Task: estimate the DFT-r2SCAN result for the (010) surface of Ca2ZnSi3 (space group Fmmm) (terminated by a half layer of Ca over ZnSi3).
Answer: surface energy σ 1.2 J/m²

Q: What does r2SCAN+rVV10 give for the (100) surface of Al2TeS2 (space group I4_1md) (terminated by Al over S and Al2Te2S2)?
A: The surface energy σ is 0.8 J/m².

Task: estimate the DFT-r2SCAN result for the (100) surface of SrIrIn5 (space group P4/mmm) (terminated by a half layer of In over SrIrIn2).
Answer: surface energy σ 0.8 J/m²

Task: estimate the r2SCAN+rVV10 result for the (021) surface of CaBi2 (space group Cmcm) (ending in Bi over Bi and Ca).
Answer: surface energy σ 0.6 J/m²

Task: estimate the r2SCAN+rVV10 result for the (111) surface of vacancy-ordered double perovskite Rb2PdBr6 (space group Fm-3m) (ending in RbBr3 over Pd).
Answer: surface energy σ 0.2 J/m²

Task: estimate the DFT-r2SCAN result for the (10-11) surface of Mn5Si3-type Y5Si3 (terminated by a half layer of Y over Si, Y, YSi, Y, Si and 2 Y).
Answer: surface energy σ 1.4 J/m²

Task: estimate the DFT-r2SCAN result for the (001) surface of TlCu2S2 (space group I4/mmm) (terminated by a half layer of Tl over S).
Answer: surface energy σ 0.2 J/m²

Task: estimate the r2SCAN+U result for the (11-20) surface of Mn3WO6 (space group R-3) (terminated by a half layer of Mn over 2 O).
Answer: surface energy σ 1.0 J/m²

Q: What does r2SCAN+rVV10 give for the (11-1) surface of CsHg5Cl11 (space group C2/m) (ending in half a plane of CsCl2 over Cl)?
A: The surface energy σ is 0.2 J/m².

Q: What does r2SCAN+rVV10 give for the (001) surface of GeS (space group Pmma) (ending in S over Ge)?
A: The surface energy σ is 0.1 J/m².

Q: What does DFT-r2SCAN give for the (01-18) surface of smithsonite (ZnCO3) (space group R-3c) (ending in O over ZnCO)?
A: The surface energy σ is 0.7 J/m².

Q: What does DFT-r2SCAN give for the (101) surface of ω-FeCu2Al7 (terminated by CuAl over Al)?
A: The surface energy σ is 1.4 J/m².

Task: estimate the DFT-r2SCAN result for the (101) surface of CaRhIn (space group Pnma) (terminated by CaRh over Ca).
Answer: surface energy σ 0.9 J/m²

Q: What does DFT-r2SCAN give for the (10-10) surface of Ba3FeN3 (space group P6_3/m) (terminated by Ba over N)?
A: The surface energy σ is 0.7 J/m².

Q: What does DFT-r2SCAN give for the (011) surface of V6ZnAl5 (space group Immm) (ending in half a plane of Zn over V)?
A: The surface energy σ is 2.2 J/m².

Q: What does DFT-r2SCAN give for the (101) surface of Mg2Rh (space group I4/mmm) (terminated by Mg over Rh)?
A: The surface energy σ is 1.6 J/m².

Task: estimate the DFT-r2SCAN result for the (100) surface of Tm3Ir (space group Pnma) (terminated by 2 Tm over Ir).
Answer: surface energy σ 1.2 J/m²

Task: estimate the DFT-r2SCAN result for the (010) surface of marcasite-type RuAs2 (space group Pnnm) (terminated by As over Ru).
Answer: surface energy σ 1.4 J/m²

Task: estimate the DFT-r2SCAN result for the (100) surface of Sc3S4 (space group C2/m) (terminated by a half layer of Sc over 2 S).
Answer: surface energy σ 0.9 J/m²

Q: What does DFT-r2SCAN give for the (011) surface of Ba10Cu5O17 (space group P-1) (terminated by Ba5O5 over Cu5O7)?
A: The surface energy σ is 0.4 J/m².

Task: estimate the DFT-r2SCAN result for the (001) surface of LuSn2 (space group Cmcm) (terminated by LuSn2 over LuSn2).
Answer: surface energy σ 0.9 J/m²

Q: What does r2SCAN+U give for the (110) surface of alpha-FeSO4 (terminated by a half layer of Fe over O)?
A: The surface energy σ is 0.7 J/m².

Task: estimate the r2SCAN+U result for the (2-1-14) surface of CoSnTeO6 (space group P-31c) (terminated by a half layer of O over a half layer of O and O).
Answer: surface energy σ 1.2 J/m²

Q: What does r2SCAN+U give for the (100) surface of AlTiW2O8 (space group P-1) (ending in 3 O over O)?
A: The surface energy σ is 1.4 J/m².